Crystal; Symmetry; Method; Remark; Result
Al3GaGeSb2Te; Cm, no. 8; MACE-MPA-0 (machine-learned potential); -; "shear modulus (Hill average) 23.81 GPa; Young's modulus (Hill average) 61.76 GPa; highest zone-centre vibration of the computed cell 308.5 cm⁻¹; energy of mixing from Ga4GeSb2Te and Al4GeSb2Te in the I-42m structure -1.832 meV/atom; Poisson's ratio (Hill average) 0.297; longitudinal speed of sound in a polycrystal 4.371 km/s"
In4AuAs5; Imm2, no. 44; DFT-r2SCAN; -; calculated band gap 0.00 eV
InAl2P2Sb; Cm, no. 8; DFT-PBEsol; doubtful; static dielectric constant 13.1
Ba2SnPbO6; R3, no. 146; DFT-r2SCAN; -; electron effective mass 0.47 electron masses